DFT results

Ag/Cu(111) (single adatom, B step, triangular microfacet); r²SCAN+rVV10 (remark: this method missed its lab check on metal adatoms); adsorption energy at the step foot, relative to the free atom (negative = bound) -3.270 eV